First-principles data

Crystal, Space group, System, Functional, Remark, Result
Rh2CoSb, I4/mmm, -, DFT (PBEsol), -, calculated electronic band gap 0.00 eV
C3N3Ti4V2, P3m1, "nitrogen-site oxygen (O_{N}) (site 2 of 3), doped with 11.1% oxygen", r2SCAN meta-GGA, -, D(E) averaged from about 0.4 eV below to about 0.4 eV above EF 0.409 states/eV per atom
O3Sn2Zn, Pmn21, "2D slab, 2-layer", HSE06+D3(BJ), -, electron affinity (EA) 2.87 eV
CMn2SiZr, Cmcm, -, DFT-LDA, -, D(E) averaged from about 0.4 eV below to about 0.4 eV above EF 0.672 states/eV per atom; spin polarization around the Fermi energy -4.36 %; largest atomic spin magnetic moment 1.120 Bohr magnetons
AsIn6P5, Pm, "arsenic-site tin (Sn_{As}), 1 out of 4", r2SCAN meta-GGA, -, length of lattice vector a 7.308 angstrom; lattice constant b 4.198 angstrom; lattice constant c 10.34 angstrom; average distance from the dopant site to its 4 nearest neighbors 2.732 angstrom; volume change per atom 0.951 %
La2PbPd2, P4/mbm, "lead-site tin (Sn_{Pb}), 1 out of 6", DFT (PBEsol), -, ΔE_sub -0.39 eV
Ge2NiPt(010) surface, P21/m, 5.4 Å thin film, HSE06 hybrid DFT, -, electron work function 4.69 eV
C40 Ge2Nb, -, -, HSE06 hybrid DFT, -, D(E) averaged from about 0.4 eV below to about 0.4 eV above EF 0.291 states/eV per atom
O6TaTi2, P42/mnm, -, HSE06 hybrid DFT, doubtful, calculated electronic band gap 0.84 eV
SnTaVS6, Cm, "sheet, 2 layers", MS-B86bl, doubtful, electron work function 5.84 eV
Cd5HgSe6, Cm, -, HSE06 hybrid DFT, -, calculated largest energy gap near the Fermi level 1.200 eV; calculated electronic gap between occupied and empty levels 1.200 eV
MgCdZn2Se4, Cm, -, HSE06 hybrid DFT, -, V/N 25.3 Å3/atom